Simulation summary

| Compound | Case | Method | Result |
|---|---|---|---|
| first transition state in the aqueous cleavage of the Sn-O bond of Sn(OH)3-OGa(OH)2(H2O) (a cluster model of an oxide of In, Ga, Zn or Sn, such as IGZO or ITO) by H3PO4 | 3 further explicit waters, etchant at 1 mol/L, a path on which the metal first binds the new group; at this point: Sn-O forms | B3LYP-D4/C-PCM | Sn–O distance to the leaving group 2.154 Å; magnitude of the imaginary vibrational frequency 64 cm-1; internuclear distance of the nascent Sn–O bond 3.205 Å; angle between the incoming and leaving groups at the reaction center 78 deg |
| the intermediate in the aqueous cleavage of the Sn-O bond of Sn(OH)3-OSn(OH)3 (a cluster model of SnO2) by Cl⁻ | 3 further explicit waters, etchant at 1 mol/L, a path on which the metal first binds the new group; at this point: with the bond whole and a new group other than water on the metal | B3LYP-D4/C-PCM | Sn–O distance to the leaving group 2.146 Å; Sn–Cl bond distance (new bond) 2.474 Å; entering group–reaction centre–leaving group bond angle 89 deg |
| second transition state in the aqueous cleavage of the Sn-O bond of Sn(OH)3-OZn(OH)(H2O)2 (a cluster model of an oxide of In, Ga, Zn or Sn, such as IGZO or ITO) by HF2⁻ | 3 further explicit waters, etchant at 1 mol/L, a path on which the metal first binds the new group; at this point: H transfer | B3LYP-D4/C-PCM | Sn–O distance to the leaving group 2.325 Å; magnitude of the imaginary vibrational frequency 502 cm-1 |
| third intermediate in the aqueous cleavage of the Sn-O bond of Sn(CH3)(OH)2-OSn(OH)2CH3 (a cluster model of a tin-oxo resist) by oxalic acid | 3 further explicit waters, etchant at 1 mol/L, a path on which the metal first binds the new group; at this point: with the bond whole and a new group other than water on the metal | B3LYP-D4/C-PCM | Sn–O distance to the leaving group 2.157 Å |